[WC] C4 Ge1 N8 Si1 in P-43m (remark: doubtful: the cell and its end members may not have kept one structure): energy of mixing ΔE_mix (reference states: SiC2N4 and GeC2N4, both in space group Pn-3m) = -0.176 meV per atom